{"formula": "HfSeS", "sg": "C2/m", "xc": "PBE+D3(BJ)", "enthalpy of formation [eV per atom]": -1.52}